Calculated properties

| crystal | space group | case | functional | remark | result |
|---|---|---|---|---|---|
| monoclinic As2Se3 | #14 | vanadium substituting for As, 4e Wyckoff site, 3 Se neighbours, mean distance 2.42 Å | r2SCAN+rVV10 with HSE06 band edges | this method missed its lab check on levels | zero-phonon line for hole capture in charge state -1 1.35 eV; Franck–Condon relaxation energy on hole trapping by the -1 charge state 0.23 eV; ⟨ħω⟩ (h⁺ capture, initial q = -1) 21 meV; lower bound on the Huang–Rhys factor S for hole capture in charge state -1 11.0; classical hole capture barrier from the configuration coordinate diagram (initial charge -1) 1.37 eV; luminescence band width at 300 K for capture of a hole by the defect with charge -1 0.26 eV |
| a-In-Ga-O (cation ratio In:Ga = 1:2) | - | In atom (bonded to 6 O at 2.02 to 2.39 Å), quenched sample no. 5, free of defects | r2SCAN with semicore states | such values missed their lab check, which had only other elements; a learned potential made the glass; the sign means little, as η is near 1 | ¹¹⁵In quadrupole coupling C_Q (eQV_zz/h) 333 MHz |
| Al2Pt | #225 | randomly distributed Al vacancies, defect-to-lattice-site ratio 5.8:100, corresponding to 9% of the aluminum positions | PBEsol | the lattice partly rebuilt itself on relaxing; a cell changed shape, which a film might not allow | typical Pt–Pt NN distance 3.41 Å; typical d_NN(Pt→Al) 2.50 Å; typical Al–Al NN distance 2.81 Å |
| RuAl (CsCl prototype), Σ3 (111)[1-10] symmetric tilt grain boundary, Cr on Al site | - | one impurity atom per 0.62 nm² | PBEsol | not checked against measurements; the fracture surfaces are metastable | change in Griffith work of interfacial separation per solute atom (Rice-Wang, negative if embrittling), solute at the energetically preferred site on either fracture surface -0.91 eV |
| gas-phase dissociative ionization e⁻ + SiCl3(NEtMe) → SiCl2(NEtMe) + Cl⁺ + 2 e⁻ | - | - | CCSD(T)//ωB97X-D3(BJ) | not checked against measurements | E_th (thermochemical, 0 K) 17.64 eV |
| clean MgO(100) slab | - | surface Mg atom (bonded to 5 O, and to F of the adsorbate; level with the adsorbate-free surface's top heavy atom) beside intact adsorbed XeF2, coverage 0.71 × 10¹⁴ cm⁻² | r2SCAN ΔSCF on r2SCAN+rVV10 geometries | its lab check passed, but had no case like this; its calibration, in a metal, may not carry over; at best metastable, as a reacted form is lower | Mg 2p3/2 core ionization energy (relative to the vacuum level of the surface with no adsorbate, calibrated using one experimental peak) 53.68 eV |
| vacancy-compensated N-doped tetragonal ZrO2 (P42/nmc), with N on 3.12% of anion sites and vacancies on 1.56% of O sites | - | in its most stable orientation for a coherent match to the (001) plane of the polar polymorph under 0% biaxial strain, Zr32O61N2 supercell | HSE06 on r2SCAN+rVV10 geometries | not checked against measurements | calculated band gap E_g (counting any defect levels) 4.9 eV |
| an O vacancy near the interface of ZrO2/SiO2 on Si(001) | - | 1.7 Å into the amorphous SiO2 from interface 3, the second interface of SiO2 with ZrO2, at a site bonded to 2 Si, Fermi level at the VBM of Si, against O2 molecules | HISS | one site in one model; includes a wider rearrangement of the stack; not converged with the cell's size; not checked against measurements | ΔE_f, charge state +2 5.56 eV |
| ruthenium (0001) bearing a complete H adlayer in the fcc positions | - | N atom (in a molecule with no bond to the surface; bonded to 2 N) of intact adsorbed benzotriazole, coverage 0.99 × 10¹⁴ cm⁻² | r2SCAN ΔSCF on r2SCAN+rVV10 geometries | not checked against measurements | initial-state part of the N 1s shift (relative to N bonded to 2 N in gaseous benzotriazole, after adding the adsorbate-free surface's work function) 0.43 eV |
| 4H-SiC | - | S substituting for C adjacent to a C self-interstitial, 4H, charge state +1, S = 1/2, C(h) site, approx. C1 symmetry | PBEsol on HSE06 geometries | - | spin population summed over all C atoms 0.76 electrons; spin population summed over all S atoms 0.02 electrons; spin population summed over all Si atoms 0.22 electrons |
| beta-Si3N4 | #176 | C substituting for Si adjacent to Ti substituting for Si, charge -3, spin 1/2, about C1 symmetry, nucleus: Si with 4 N at 1.65 to 1.75 Å, 3.08 Å from the atom with the most spin | r2SCAN on HSE06 geometries | - | local spin population from Voronoi analysis 0.005 electrons |
| Cu solute diffusion along the fcc-Rh Σ7 (321)/[-111] symmetric tilt GB | - | - | r2SCAN | this method missed its lab check | energy change on segregation from the lowest-energy site in bulk Rh (negative if energetically favourable) -0.19 eV |
| Si2CN4 | #41 | Pt substituting for C | DD-RSH-CAM | - | d_NN(Pt–N) at q = -4 1.97 Å; displacement of Pt from the lattice site in charge state -4 1.23 Å |
| amorphous In-Zn oxide (In:Zn = 2:1) | - | O atom (neighbours Zn at 1.97 Å (which has 4 O), In at 2.15 Å (4 O), In at 2.22 Å (6 O), In at 2.34 Å (6 O); 2.69 Å from the defect) at an O vacancy (charge +2; the missing O was bonded to 3 In; nearest metals In at 2.0 Å, In at 2.5 Å, In at 3.4 Å, In at 3.5 Å and In at 3.7 Å), 1 eV broadening, energy scale calibrated to ZnO's measured peak | r2SCAN with half a core hole | not checked against measurements; a learned potential made the glass | O K-edge XAS peak cross-section (1st of 2 peaks) 1.20 Mb; O K-edge absorption cross section at the 2nd of 2 peaks 0.74 Mb |
| otherwise clean GaAs(001)-c(4×4)α | - | reaction PH3(g) + Cl* → PH2* + HCl(g) (exchange with a surface group; the molecule's H atom bonds to the surface group's Cl atom, and the rest of the molecule stays on the surface) at a surface Ga atom, a neighbouring As bears H, the dimer is the middle one of its block, 1.28 nm² cell | HSE06-D3(BJ)//r2SCAN+rVV10 | not checked against measurements; the barrier may be largely the molecule's release from another site | activation energy with respect to the adsorbed reactant 1.72 eV; saddle-point energy relative to the separated reactants 0.78 eV; barrier for the back reaction of the adsorbed products 0.12 eV |
| Au self-diffusion along the Σ5 (001) twist grain boundary in fcc Au | - | - | r2SCAN | this method missed its lab check | sum of migration energy along [310] and any defect formation energy 0.45 eV; sum of migration energy along [-130] and any defect formation energy 0.43 eV |
| SiHI2 adsorbed on Si-terminated tetragonal WSi2(112) precovered with 4.0 N(CH3)2 per nm² | - | 1.24 nm² cell | rev-vdW-DF2 | this method missed its lab check on clean surfaces; an adsorbed state may be short-lived | adsorption energy difference from the bare surface (positive if weaker) 1.06 eV |
| planar-constrained hexagonal h-AlN with 16.7% of the cations replaced by Zn and 16.7% by Hf | - | on a wurtzite-phase (0001) template at +2% epitaxial strain, single quasirandom Al32Zn8Hf8N48 supercell | PBEsol | not checked against measurements | ΔE vs. wurtzite film 169.7 meV per formula unit |
| EtCpH adsorbed on Ni/Si-terminated NiSi(111) precovered with 1.9 (EtCp) per nm² | - | 1.54 nm² cell, EtCpH: 1-ethylcyclopentadiene | optB88-vdW//rev-vdW-DF2 | the same calculation in rev-vdW-DF2 missed its lab check on clean surfaces | E_ads (negative if bound) -1.83 eV |
| Si | #227 | Hf_Si at the extrinsic Frank partial, Burgers vector 1/3⟨111⟩, line along ⟨110⟩, fault plane (111), core structure: 5/7 ring, with every atom fourfold, one defect per 15.4 Å of line | r2SCAN | - | nearest-neighbor distance of Hf in bulk, q = 0 2.58 Å; net charge on the hafnium atom from Löwdin population analysis, for the bulk defect with total charge 0 0.87 e; relaxation volume in the bulk, charge state 0 14.7 Å^3 |
| reaction Al(C2H5)2(Cp)* → Al(C2H5)2* + (Cp)* on Al-terminated θ-CuAl2(001) | - | - | harmonic transition-state theory on rev-vdW-DF2 | this method missed its lab check on barriers; an adsorbate's ring lies on the surface, and has nearly left its metal | log10 of the rate constant of the forward reaction in s⁻¹ at 200 °C 10.7; log10 of the rate constant of the forward reaction in s⁻¹ at 300 °C 11.1; log10 of the rate constant of the forward reaction in s⁻¹ at 400 °C 11.5 |
| gas-phase protolysis Nb((CH3)3CN)(N(CH3)2)3 + (CH3)2NNH2 → Nb(CH3N(CH3)NH)((CH3)3CN)(N(CH3)2)2 + HN(CH3)2 | - | - | transition-state theory with Eckart tunneling on PW6B95-D3(BJ)//ωB97X-D3(BJ) | the same calculation in ωB97M-V missed its lab check on rates | log10 k at 100 °C (high-pressure limit, k in cm³ molecule⁻¹ s⁻¹) -20.2; log10 k at 200 °C (high-pressure limit, k in cm³ molecule⁻¹ s⁻¹) -19.4; log10 k at 300 °C (high-pressure limit, k in cm³ molecule⁻¹ s⁻¹) -18.9; log10 k at 400 °C (high-pressure limit, k in cm³ molecule⁻¹ s⁻¹) -18.5 |
| clean m-HfO2(-111) | - | reaction SiMe3(NHSiMe3) → SiMe3* + NHSiMe3* (dissociative adsorption), computational cell spanning 1.31 nm^2 | rev-vdW-DF2//r2SCAN+rVV10 | r2SCAN+rVV10 missed its lab check on barriers | ΔE‡ relative to the adsorbed reactants 0.50 eV; relative energy of the TS (separated reactants = 0) -0.74 eV; reverse activation barrier E_a,r 1.19 eV; maximum cumulative rise in energy from any state to a later one on the reaction profile, net of any dips 0.50 eV |
| amorphous In-Ga-Zn oxide (In:Ga:Zn = 1:2:1) | - | Zn atom (bonded to 4 O at 1.84 to 2.14 Å), defect-free, quenched sample 6 | LAK on r2SCAN geometries | such values missed their lab check; a learned potential made the glass | electric quadrupole interaction constant C_Q(⁶⁷Zn) -33.0 MHz |